DFT-r2SCAN predicts that AuCo2NiSn4 [P2/m, No. 10] (remark: doubtful: it includes the strain energy of another functional's geometry) has an energy of mixing from AuNi3Sn4 and AuCo3Sn4 in the P2/m structure of -3.620 meV/atom.